With HSE06-D3//r2SCAN+rVV10, we obtain for Sn(NMe2)4 adsorbed on Ge(100)-(2×1), with one OH and one H on each dimer, and every OH on the same side of the row (coverage 0.78 per nm², intact) (remark: not checked against measurements; at best metastable, as a reacted form is lower in r2SCAN+rVV10) an electronic adsorption energy ΔE$_{ads}$, exothermic negative of -1.15 eV.
Calculations on Pd$_{\mathrm{Ge}}$ in tetragonal GeO$_2$ (in its lowest form at each charge) with HSE (remark: not checked against measurements) yield a (1-/0) acceptor level above the valence band of 2.93 eV, a pressure coefficient of ε(0/-1) − E$_V$ of 36 meV/GPa and a ∂(E$_{CBM}$ − ε(0/-1))/∂P of 17 meV/GPa.
Calculations on a Cl atom (bonded to Si; Cl-Si 2.09 Å; one of 2 alike) of intact adsorbed Si2Cl6 on clean (10$\bar{1}$0) surface of GaN (coverage 1.01 per nm²) with HSE06 ΔSCF on r2SCAN+rVV10 geometries (remark: not checked against measurements; partly dissociated, with a bond stretched by over 18%; at best metastable, as a reacted form is lower) yield a chemical shift ΔE$_b$ of the chlorine 2p3/2 binding energy relative to chlorine bonded to silicon in Si$_2$Cl$_6$ vapour of -1.90 eV.
With LAK on r2SCAN geometries, we obtain for Tl-substituted 4H-SiC (P63mc, 6.25% of C atoms replaced, dopant density 3.0×10²¹ cm⁻³) (periodic array of neutral dopants, site beside 4 Si (hexagonal), at the undoped r2SCAN lattice, site symmetry 3m, no spin-orbit coupling) (remark: not checked against measurements; the structure may be peculiar to so small a cell; another form is close in energy, and other methods may prefer it) a VBM shift upon doping, with host-core alignment of -0.304 eV, a valence-band-edge spectral weight after doping of 71 % and a Tl share of the VB edge of 0.3 %.
Calculations on the gas-phase protolysis TaH(NH2)2Cp2 + NH3 → Ta(NH2)3Cp2 + H2 with r2SCAN-D4//ωB97X-D3(BJ) (remark: the same calculation in ωB97M-V missed its lab check on transition metals' reaction enthalpies) yield an enthalpy change from reactants to products at 298 K of -26.1 kJ/mol.
With r²SCAN, we obtain for monoclinic HfO$_2$, space group P21/c, doped with strontium (6.25% of cation sites) and containing 3.12% compensating oxygen vacancies (clamped to the polar phase's (111) plane at +2% biaxial strain, in its own lowest orientation, one quasi-random Hf30Sr2O62 cell) (remark: not checked against measurements; the polar phase is strongly distorted) an energy above the polar Pca2_1 film of 15.6 meV per formula unit.
Calculations on a short-circuited TiN(111)/Hf$_{0.5}$Zr$_{0.5}$O$_2$(001)/TiN(111) capacitor with a polar Pca2_1 film and N-terminated electrodes (10 cation planes thick, ordered alloy, rock-salt TiN strained to fit the film, abrupt single-domain model, polarization counted from cubic fluorite) with RPBE on r2SCAN+rVV10 geometries (remark: the same calculation in r2SCAN+rVV10 missed its lab check; an electrode reconstructed; includes any change in the interface's bonding) yield a change in the interfacial barrier E$_C$ − E$_F$ on ferroelectric switching (P away from minus toward the electrode) of -1.57 eV.
Calculations on vacancy-mediated rhodium diffusion in cubic TiN (Fm$\bar{3}$m) (on Ti's site, paired with a vacancy of Ti, rich limits set by the pure elements or spontaneous vacancies, ignoring other compounds) with r²SCAN (remark: this method missed its lab check; diffusion in real samples may be far faster) yield a diffusion activation energy at the equilibrium vacancy concentration under Ti-rich conditions of 5.01 eV and a diffusion activation energy at the equilibrium vacancy concentration under N-rich conditions of 2.79 eV.
With PBEsol ΔSCF on r2SCAN geometries, we obtain for Li on Ga's site next to S on O's site in beta-Ga2O3 (C2/m) (charge +2, on the Ga site with 6 O at 1.94 to 2.07 Å and the O site with 4 Ga at 1.87 to 2.07 Å, atom: O with 1 S at 1.60 Å and 1 Ga at 1.92 Å, 1.6 Å from the defect) (remark: such values missed their lab check) an oxygen 1s core-electron binding energy minus its value at the same site in the defect-free lattice of 2.40 eV and an O 1s core-level shift with respect to the site-averaged pristine bulk value of 2.18 eV.
Calculations on CH$_3$C adlayer on the Ir(100) surface (1.19 nm² cell) with rev-vdW-DF2 (remark: a forced packing, past saturation) yield a Φ(θ = 10.9 nm⁻²) of 3.02 eV and a layer-averaged Bader charge of the adsorbates at a surface density of 10.9 nm⁻² of -0.31 e.
Calculations on ZrO$_2$:Ga (Pca2₁, 6.25% cation-site substitution, 1.56% of O sites vacant for charge balance) ((001) film at -2% biaxial strain, one quasi-random Zr30Ga2O63 cell, uniform polarization reversal through the tetragonal structure) with HSE06 on r2SCAN+rVV10 geometries yield a calculated band-gap energy (at the transition state) of 5.12 eV.
Calculations on arsenic-site bromine in luzonite Ga₀.₇₅Al₀.₂₅As (P4̄3m, #215) (ordered phase of the alloy) with r²SCAN yield a Bader charge of the Br atom in charge state +2 of -0.68 e and a Bader charge of the Br atom in charge state 0 of -0.72 e.
Calculations on the reaction Sn-O-H* + TiCl4 → Sn-O-TiCl3* + HCl (next cycle's ligand exchange; following O-H* + SnCl4 → O-SnCl3* + HCl and then O-SnCl3* + H2O → O-SnCl2(OH)* + HCl and then O-SnCl2(OH)* + H2O → O-SnCl(OH)2* + HCl and then O-SnCl(OH)2* + H2O → O-Sn(OH)3* + HCl; the grafted Sn is bonded to one O and one OH of the surface) on α-cristobalite SiO$_2$(101) with a single-silanol density of 4.9 nm⁻² (1.63 nm² cell) with r2SCAN+rVV10 (remark: the starting surface has a lower form) yield a Ti–O interatomic distance for the new bond in the product structure of 1.72 Å.
With HSE06+rVV10 on r2SCAN+rVV10 geometries, we obtain for 1T-HfS$_2$ monolayer, free-standing, with adjacent upper-face and lower-face S vacancies at minimum separation and one Nb atom (remark: not checked against measurements) a trans-sheet penetration energy barrier measured from the as-landed position of 2.33 eV.
Calculations on a C atom (bonded to H and 2 C, and to Co of the surface) of intact adsorbed MgCp2 on pristine Co(0001) (coverage 1.19 per nm²) with r2SCAN ΔSCF on r2SCAN+rVV10 geometries (remark: its lab check passed, but had no case like this; partly dissociated, with a bond stretched by over 18%; at best metastable, as a reacted form is lower) yield a C 1s binding energy (referenced to the Fermi level, calibrated to one measured line) of 284.47 eV.
With ωB97X-D3(BJ) (ωB97X-V for some structures), we obtain for the reactant complex of the gas-phase protolysis ReCl5 + CH3CH(CH3)OH → Re(CH3CH(CH3)O)Cl4 + HCl (triplet) an entropy change from the isolated reactants at 298 K and 1 bar of -165.3 J/(mol K).
With HSE06 on r2SCAN geometries, we obtain for an In atom (neighbours O at 2.08, 2.12, 2.16 and 2.19 Å; nearest metal Zn at 3.30 Å; 2.06 Å from the defect) at an O vacancy with one H 4.3 Å away (charge 0; as H on metal; the missing O was bonded to 2 In and 2 Zn; the metals nearest to the vacant site are Zn at 1.9 Å, In at 2.1 Å, Zn at 2.2 Å, Zn at 2.6 Å and Zn at 3.2 Å) in In-Ga-Zn oxide (amorphous, 1:1:2 metal atomic ratio) (remark: a learned potential made the glass; it may ionize in a larger cell; this form is never the stable one in HSE06) a N$_s$↑ − N$_s$↓ in the atom's PAW sphere of 0.051 electrons, a p spin population ρ$_p$ inside the atom's PAW sphere of 0.022 electrons and a d spin density integrated over the atom's PAW sphere of 0.007 electrons.
Calculations on the reaction PF* → F* + P* on Ni/Si-terminated NiSi(010) (axes b < a < c) with harmonic transition-state theory on rev-vdW-DF2 (remark: this method missed its lab check on barriers) yield a log10 k$_f$(200 °C) in s⁻¹ of 5.6, a log10 k$_f$(300 °C) in s⁻¹ of 6.9, a log10 k$_f$(400 °C) in s⁻¹ of 7.8 and a log10 of the reverse rate coefficient in s⁻¹ per surface site at 300 °C, for unit coverages of the reacting species of -4.9.
Calculations on Au$_{\mathrm{La}}$ in rhombohedral LaAlO$_3$ (in the growth that favours it most, with chemical potentials relative to the elements of 0 eV for Au and -8.14 eV for La) with r2SCAN with HSE06 band edges (remark: a lower state may be missing; not checked against measurements) yield a formation energy (charge 0, Fermi level at VBM) of 3.78 eV.
With PBEsol on r2SCAN geometries, we obtain for Pd$_{\mathrm{i}}$ diffusion in orthorhombic Mo$_2$C (Pbcn) (axes a < c < b) (remark: not checked against measurements) an E$_m$ along [001] of 0.87 eV, a migration barrier in all three dimensions of 1.91 eV and a formation energy of the highest transition state for Pd migration, referenced to bulk Pd of 6.20 eV.
Calculations on monoclinic (P21/c) ZrO2 with Eu on 6.25% of the cation sites and compensating vacancies on 1.56% of the O sites (stress-free, one quasi-random Zr30Eu2O63 cell) with HSE (remark: not checked against measurements; 4f levels left out) yield a calculated band-gap energy (counting any defect levels) of 5.30 eV.
Calculations on the abstraction reaction SnCl$_2$ + SiCl$_3$ → SnCl + SiCl$_4$ in the gas phase with ωB97M-V//ωB97X-D3(BJ) yield an enthalpy change from reactants to products at 298 K of -68.2 kJ/mol, a Gibbs free energy change for the reaction at 100 °C and 1 bar of -53.3 kJ/mol, a Gibbs free energy change for the reaction at 200 °C and 1 bar of -49.4 kJ/mol, a Gibbs free energy change for the reaction at 300 °C and 1 bar of -45.6 kJ/mol and a Gibbs free energy change for the reaction at 400 °C and 1 bar of -41.8 kJ/mol.
With LAK on r2SCAN geometries, we obtain for an O atom (of a hydroxyl; neighbours In at 2.12 Å (which has 5 O), In at 2.19 Å (6 O); H at 0.988 Å; 0.99 Å from the defect) at interstitial H (charge +1; as a hydroxyl; nearest metals In at 2.5 Å, In at 2.6 Å, In at 2.7 Å, In at 2.8 Å and In at 3.0 Å) in amorphous In2O3 (remark: such values missed their lab check; a learned potential made the glass) a ¹⁷O NMR quadrupolar coupling parameter C_Q of -5.56 MHz and an electric field gradient asymmetry parameter of 0.14.
With ωB97M-V/C-PCM//B3LYP-D4, we obtain for the reaction in which aqueous acid, as H$_3$O⁺, hydrolyzes the W–N bond of a WO$_2$(OH)-NHWO$_2$OH cluster mimicking an oxidized tungsten nitride surface (3 further explicit waters, etchant at 1 mol/L, hydrolysis) (remark: this method missed its lab check; the metal has fewer neighbors than in many solids, so may react far more easily than its film; the metal may hold too few waters; ωB97M-V's barriers on metals are below measured ones; forms with a further bridge, which can be much lower, were left out) a ΔG‡ at 25 °C (maximum rise in G from the reactants or any prior minimum) of 53.0 kJ/mol and a log10 of the per-bond transition state theory rate in s⁻¹ at 25 °C in 1 M etchant of 3.5.